Computed values

monoclinic (P21/c) HfO2 with Y on 12.5% of the cation sites and compensating vacancies on 3.12% of the O sites, clamped to the polar phase's (001) plane at -2% biaxial strain, in its own lowest orientation, one quasi-random Hf28Y4O62 cell by DFT-r2SCAN (remark: not checked against measurements) -> minimum pseudocubic lattice parameter 4.967 Å, intermediate-length cell edge in the pseudocubic setting 5.156 Å, longest cell edge in the pseudocubic setting 5.400 Å
antipolar orthorhombic (Pbca) HfO2 with Al on 12.5% of the cation sites and Mo on 6.25% of the cation sites, stress-free, one quasi-random Hf26Al4Mo2O64 cell by r2SCAN+rVV10 (remark: not checked against measurements) -> minimum pseudocubic lattice parameter 4.948 Å, intermediate-length cell edge in the pseudocubic setting 5.004 Å, longest cell edge in the pseudocubic setting 5.172 Å
antipolar orthorhombic (Pbca) ZrO2 with Mg on 6.25% of the cation sites and W on 6.25% of the cation sites, stress-free, one quasi-random Zr28Mg2W2O64 cell by DFT-r2SCAN (remark: not checked against measurements) -> minimum pseudocubic lattice parameter 5.023 Å, intermediate-length cell edge in the pseudocubic setting 5.083 Å, longest cell edge in the pseudocubic setting 5.246 Å
O-deficient orthorhombic Pca2_1 ZrO₂ with uncompensated vacancies on 3.12% of the O sites, Zr₃₂O₆₂ cell, energetically most favorable orientation of this phase when held to the polar phase's (001) plane at 0% equibiaxial strain by DFT (LDA) (remark: not checked against measurements) -> minimum pseudocubic lattice parameter 5.015 Å, intermediate-length cell edge in the pseudocubic setting 5.017 Å, longest cell edge in the pseudocubic setting 5.212 Å
non-polar orthorhombic (Pbcn) HfO2 with N on 1.56% of the anion sites and H on 1.56% of the anion sites, Hf₃₂O₆₂NH supercell, zero stress by DFT-r2SCAN (remark: not checked against measurements) -> minimum pseudocubic lattice parameter 4.910 Å, intermediate-length cell edge in the pseudocubic setting 5.224 Å, longest cell edge in the pseudocubic setting 5.737 Å
t-ZrO₂:Nd (P42/nmc) with 6.25% Nd on the cation sublattice and 1.56% charge-compensating V_O on the O sublattice, Zr₃₀Nd₂O₆₃ SQS supercell, one configuration, matched to the polar phase's (001) plane at -2% biaxial strain, own lowest-energy orientation by DFT-PBEsol (remark: not checked against measurements) -> minimum pseudocubic lattice parameter 4.972 Å, intermediate-length cell edge in the pseudocubic setting 5.173 Å, longest cell edge in the pseudocubic setting 5.188 Å
ZrO₂ + 12.5 at.% Al + 6.25 at.% W (cation basis), orthorhombic Pbca, antipolar, cell and ions relaxed to zero stress, single Zr₂₆Al₄W₂O₆₄ SQS cell by DFT-r2SCAN (remark: not checked against measurements) -> minimum pseudocubic lattice parameter 4.998 Å, intermediate-length cell edge in the pseudocubic setting 5.055 Å, longest cell edge in the pseudocubic setting 5.213 Å
vacancy-compensated La-doped Pca2₁ HfO₂, La on 12.5% of cation sites and vacancies on 3.12% of O sites, Hf₂₈La₄O₆₂ SQS supercell, one configuration, matched to the polar phase's (001) plane at +2% biaxial strain, own lowest-energy orientation by DFT-PBEsol (remark: not checked against measurements) -> minimum pseudocubic lattice parameter 5.040 Å, intermediate-length cell edge in the pseudocubic setting 5.193 Å, longest cell edge in the pseudocubic setting 5.366 Å
strontium-doped ZrO₂, antipolar orthorhombic phase (Pbca), 6.25% of cation sites doped, 3.12% of oxygen sites vacant as compensation, Zr₃₀Sr₂O₆₂ SQS supercell, one configuration, matched to the polar phase's (001) plane at -2% biaxial strain, own lowest-energy orientation by DFT (LDA) (remark: not checked against measurements) -> minimum pseudocubic lattice parameter 4.921 Å, intermediate-length cell edge in the pseudocubic setting 5.129 Å, longest cell edge in the pseudocubic setting 5.233 Å
antipolar orthorhombic (Pbca) ZrO2 with Zn on 6.25% of the cation sites and Mo on 6.25% of the cation sites, stress-free, one quasi-random Zr28Zn2Mo2O64 cell by DFT-PBEsol (remark: not checked against measurements) -> minimum pseudocubic lattice parameter 5.001 Å, intermediate-length cell edge in the pseudocubic setting 5.061 Å, longest cell edge in the pseudocubic setting 5.225 Å
magnesium-doped HfO₂, antipolar orthorhombic phase (Pbca), 6.25% of cation sites doped, 3.12% of oxygen sites vacant as compensation, Hf₃₀Mg₂O₆₂ SQS supercell, one configuration, matched to the polar phase's (111) plane at +2% biaxial strain, own lowest-energy orientation by DFT-r2SCAN (remark: not checked against measurements) -> minimum pseudocubic lattice parameter 5.081 Å, intermediate-length cell edge in the pseudocubic setting 5.098 Å, longest cell edge in the pseudocubic setting 5.260 Å
antipolar orthorhombic (Pbca) ZrO2 with La on 6.25% of the cation sites and compensating vacancies on 1.56% of the O sites, clamped to the polar phase's (001) plane at +3% biaxial strain, in its own lowest orientation, one quasi-random Zr30La2O63 cell by DFT-r2SCAN (remark: not checked against measurements) -> minimum pseudocubic lattice parameter 4.959 Å, intermediate-length cell edge in the pseudocubic setting 5.252 Å, longest cell edge in the pseudocubic setting 5.476 Å
vacancy-compensated Sc-doped Pca2₁ HfO₂, Sc on 6.25% of cation sites and vacancies on 1.56% of O sites, Hf₃₀Sc₂O₆₃ SQS supercell, one configuration, matched to the polar phase's (001) plane at -2% biaxial strain, own lowest-energy orientation by r2SCAN+rVV10 (remark: not checked against measurements) -> minimum pseudocubic lattice parameter 4.918 Å, intermediate-length cell edge in the pseudocubic setting 5.120 Å, longest cell edge in the pseudocubic setting 5.247 Å